Calculated properties

## pseudomorphic Ni on Rh(110)
DFT (PBEsol) results
remark: the same calculation in r2SCAN+rVV10 missed its lab check on wetting
per-atom energy of deposited monolayer 1 relative to the unstrained bulk metal (negative if the film wets the substrate): -0.08 eV
ΔE$_f$ (ML 2) per atom vs. unstrained bulk metal: 0.25 eV
change in surface energy on adding the first monolayer, relative to the bulk metal: -0.13 J/m2
monolayer binding energy per adatom, relative to atoms in vacuum, for the first ML (> 0 if bound): 5.54 eV
energy per film atom to move the first monolayer from on top of the substrate to just below its top layer: 0.33 eV

## gaseous TiF2(NH2), name: amidodifluorotitanium
r2SCAN-D4//ωB97X-D3(BJ) results
remark: not checked against measurements; a ground state's spin is unsure
electron affinity E(optimized neutral) − E(optimized anion): 0.41 eV
anion vertical electron detachment energy (VEDE): 0.89 eV

## the reaction CNCNC* → CNC* + CN* on Ni(111)
optB88-vdW//rev-vdW-DF2 results
remark: the same calculation in rev-vdW-DF2 missed its lab check
activation energy from the adsorbed reactant: 0.66 eV

## gas-phase EI fragmentation H$_2$Se + e⁻ → [SeH]⁺ + H + 2e⁻
PBE0-D3(BJ)//ωB97X-D3(BJ) results
remark: not checked against measurements
thermochemical reaction threshold ΔE(0 K): 13.01 eV